Computed values

beta-gallium oxide (space group C2/m), Ti_Ga, Wyckoff position 4i, 6-fold coordinated by O at 2.00 Å on average, Δμ_i = 0 for all elements (elemental references) by r2SCAN with HSE06 band edges (remark: not checked against measurements) → formation energy with Fermi level in mid gap -4.14 eV, most stable charge with Fermi level in mid gap 1 e
intermediate in the aqueous oxidation of the Si-Si bond of Si(OH)F-Si on an edge of a ten-atom cage cut from silicon and capped with H, as on a (100) face (a cluster model of silicon) by peracetic acid, 3 further explicit waters, etchant at 1 mol/L, multistep oxidation; at this point: adduct by B3LYP-D4/C-PCM → Si-Si distance (bond to the leaving group) 2.372 Å
Rh (space group Fm-3m), La on Rh's site at the top of the slip by 1/6[11-2] on (111) by DFT (r2SCAN) (remark: not checked against measurements) → segregation energy (on the site nearest the fault plane, negative if bound) -0.476 eV, change in the fault energy per 1% of sites (estimated for a dilute random solution) -31.3 mJ/m²
dissociative ionization channel e⁻ + Si(CF₃)₃ → Si(CF₃)₂⁺ + CF₃ + 2e⁻ (gas phase, rearranged cation) by r2SCAN-D4//ωB97X-D3(BJ) (remark: not checked against measurements) → thermochemical threshold energy at 0 K 9.88 eV
low-density amorphous InGaZnO₄ (5.24 g/cm³), O atom (bonded to 2 Ga and 1 Zn; 2.78 Å from the defect) at interstitial H (charge -1; as a hydroxyl; nearest metals Zn at 2.5 Å, In at 2.7 Å, Zn at 2.7 Å, Ga at 3.0 Å and Zn at 3.2 Å) by DFT (r2SCAN) (remark: not checked against measurements; a learned potential made the glass; metals trap two of the electrons, and in HSE06 such forms are almost never as stable as charge +1; includes a lasting rearrangement of the glass; without the cell's charged background, about 0.2 eV higher per unit of positive charge; with the core hole its sign may differ) → initial-state O 1s binding-energy shift (relative to its element's mean in the defect-free film) 0.09 eV, initial-state O 1s binding-energy shift (relative to the same atom without the defect) 0.04 eV
otherwise clean Si(001)-2×1, strained by −1.5% in its plane, reaction SiH2Cl* → SiH2* + Cl* (decomposition of an adsorbed fragment; the group's Cl moves to a surface Si atom that is three or more bonds from its site, and its Si atom bonds to a surface Si atom that is two bonds from its site) at the two atoms of one dimer (Si-SiH2Cl and Si-Cl), 2.29 nm² cell by transition-state theory on HSE06-D3(BJ)//r2SCAN+rVV10 (remark: r2SCAN+rVV10 missed its lab check on barriers; a state with two lone dangling bonds may have a lower, spin-polarized form) → log10 of the rate constant of crossing the barrier in s⁻¹ (400 °C) 7.6, log10 of the rate constant of crossing the barrier in s⁻¹ (600 °C) 8.5, log10 of the rate constant of crossing the barrier in s⁻¹ (800 °C) 9.1, log10 of the rate constant of crossing the barrier in s⁻¹ (1000 °C) 9.6
inverse spinel zinc orthostannate (space group P4₁22), Sr_Sn by hybrid DFT (HSE06) (remark: this charge state isn't settled) → distance from the Sr atom to its nearest neighbour, O (charge -2) 2.31 Å, displacement of the Sr atom from the lattice site (charge -2) 0.17 Å
amorphous Ga-Zn-O with Ga:Zn = 5:1, Ga atom (bonded to 5 O; 3.13 Å from the defect) at an O vacancy (charge +2; the missing O was bonded to 3 Ga and 1 Zn; nearest metals Ga at 2.1 Å, Ga at 2.3 Å, Ga at 2.8 Å, Zn at 2.9 Å and Ga at 3.1 Å) by LAK on r2SCAN geometries (remark: such values missed their lab check; a learned potential made the glass; includes a lasting rearrangement of the glass) → quadrupole coupling C_Q of ⁷¹Ga 19.7 MHz
gas-phase ion-pair formation e⁻ + SnH2(vinyl) → SnH2⁺ (as loosely held pieces) + C2H3⁻ + e⁻ by ωB97M-V//ωB97X-D3(BJ) (remark: not checked against measurements) → thermochemical threshold energy at 0 K 9.08 eV
methylated a-SiO₂ slab modeling SiOCH, bearing 2.8 Si-CH₃ groups and 1.4 OH groups per nm², reaction O-H* + Ru(PhEt)(Et-chd) → O-Ru(PhEt)(Et-chd·H)* (Ru(PhEt)(Et-chd) = (1-ethyl-1,4-cyclohexadiene)(ethylbenzene)ruthenium), 1.45 nm² slab cell, gas phase at 10 Pa by transition-state theory on HSE06-D3(BJ)//r2SCAN+rVV10 (remark: r2SCAN+rVV10 missed its lab check on sticking probabilities; a lower path may exist; one patch of a glass that a learned potential made; the product can fall back, so it assumes a further step that takes 1 s; the slab may have a lower form; with estimated vibrations) → log10 of the net rate per site in s⁻¹, ignoring competing reactions (150 °C) -11.6, log10 of the net rate per site in s⁻¹, ignoring competing reactions (250 °C) -12.5, log10 of the net rate per site in s⁻¹, ignoring competing reactions (350 °C) -13.1, log10 of the net rate per site in s⁻¹, ignoring competing reactions (450 °C) -13.5
Ge-doped polar orthorhombic Hf₀.₅Zr₀.₅O₂ (Pca2₁) with Ge on 6.25% of cation sites, ε = -3% (biaxial), (001) film, Hf₁₅Zr₁₅Ge₂O₆₄ SQS supercell, uniform P reversal, oxygen moving across the cation planes via a Pbcm structure by r2SCAN+rVV10 (remark: this method missed its lab check; real films switch at far lower fields) → intrinsic coercive field from the path's steepest slope (forward) 16.2 MV/cm, intrinsic coercive field from the path's steepest slope (backward) 12.7 MV/cm
wurtzite cadmium sulfide, W_Cd by r2SCAN+rVV10 with HSE06 band edges (remark: such peaks were too low in GaN) → emission peak if radiative (hole capture at charge +1) 1.46 eV
reaction 2 Ir(C2H4)2Cp(g) + 9 AlH3(N(CH3)3)(g) → Ir2Al9(s) + 2 CpH(g) + 9 N(CH3)3(g) + 4 C2H4(g) + 25/2 H2(g) by ωB97M(2) with measured sublimation enthalpies and rev-vdW-DF2's formation energy of the solid (remark: the same calculation in ωB97M-V missed its lab check) → reaction enthalpy at 298 K -2.36 eV
lanthanum-doped Hf₀.₅Zr₀.₅O₂ in the polar Pca2_1 phase, La on 12.5% of cation sites with compensating V_O on 3.12% of O sites, (001)-oriented film, ε = 0% (biaxial), one Hf₁₄Zr₁₄La₄O₆₂ special quasirandom structure, monodomain, x1 along the long cell axis, x3 along P referenced to fluorite by DFT (r2SCAN) (remark: not checked against measurements) → piezoelectric constant e33 -0.49 C/m², piezoelectric constant e31 -1.04 C/m², piezoelectric constant e32 -1.48 C/m², piezoelectric constant e15 -0.07 C/m², piezoelectric constant e24 0.55 C/m²
zinc-blende indium phosphide (space group F4̄3m), N_P–V_In pair, global-minimum configuration found for each charge state by DFT (r2SCAN) → lowest principal value of the elastic dipole (positive if it expands the crystal) (charge -3, Fermi level at the valence band top) -15.9 eV, middle principal value of the elastic dipole (positive if it expands the crystal) (charge -3, Fermi level at the valence band top) -15.9 eV, highest principal value of the elastic dipole (positive if it expands the crystal) (charge -3, Fermi level at the valence band top) -10.8 eV
gaseous Ca(allyl), name: (allyl)calcium by ωB97X-D3(BJ) → Hirshfeld charge on the Ca atom 0.36 e, Hirshfeld charge on the allyl ligand -0.37 e, Hirshfeld spin population on the Ca atom 0.94, Hirshfeld spin population on the allyl ligand 0.06
Cu(111) (clean surface), I atom (bonded to 3 Cu of the surface; one of 4 alike) of reacted GeI4 (split into GeI (on Cu) and 3 × I (on Cu)), adsorbed at an areal density of 1.14/nm² by r2SCAN ΔSCF on r2SCAN+rVV10 geometries (remark: its lab check passed, but had no case like this; other products may be lower) → core-level I 3d5/2 binding energy (from the Fermi level, calibrated to one measured line) 619.33 eV
w-GaN:La with La at 8.33% of cation sites, Ga₄₄La₄N₄₈ SQS (one configuration), (0001) film strained biaxially by -3%, homogeneous +P to -P or reverse switching through the layered hexagonal structure by HSE06 on r2SCAN+rVV10 geometries → calculated band gap (at the transition state) 2.2 eV
gas-phase reaction ScCl2Br → ScCl2 + Br by CCSD(T)//PBE0-D3(BJ) (remark: not checked against measurements) → bond dissociation enthalpy at 298 K 436.7 kJ/mol
the gas-phase dissociative ionization e⁻ + MnOBr → MnO + Br⁺ + 2 e⁻ by ωB97M-V//ωB97X-D3(BJ) (remark: not checked against measurements; spin-contaminated) → thermochemical threshold energy at 0 K 14.91 eV
single F-for-O substitution in an amorphous oxide with cation composition In:Ga:Zn = 2:1:2, O site with Ga–O = 1.90 Å and Zn–O = 2.05, 2.05, 2.05 Å before defect formation by hybrid DFT (HSE06) (remark: a learned potential made the glass; not checked against measurements; one site in one model; in a larger cell the conduction band may take its electrons; includes a lasting rearrangement of the glass) → transition level below conduction band (+1/-1) -1.14 eV
reaction SnCl₂I₂(g) + e⁻ → SnCl₂I⁺(g) + I(g) + 2e⁻ by B2GP-PLYP-D3(BJ)//ωB97X-D3(BJ) (remark: not checked against measurements) → thermochemical threshold energy at 0 K 10.65 eV
a-HfO₂ slab with 6.7 surface OH per nm², reaction O-H* + Hf(NEtMe)4 → O-Hf(NEtMe)3* + HNEtMe (Hf(NEtMe)4 = tetrakis(ethylmethylamido)hafnium) at a full inhibitor layer of trimethoxy(propyl)silane (bound by Si(nPr)(OMe)3 + H* → SiC5H13O2* + CH4O; 2.5 per nm²), less one molecule per cell,, surface cell area 1.19 nm² by HSE06-D3(BJ)//r2SCAN+rVV10 (remark: not checked against measurements; crowded by its periodic images; one patch of a glass that a learned potential made) → activation barrier (from the adsorbed state) 1.44 eV
the gas-phase dissociation Ti(NH2)3⁺ → Ti(NH2)2 + NH2⁺ by ωB97M-V//ωB97X-D3(BJ) (remark: not checked against measurements) → dissociation energy at 0 K 8.69 eV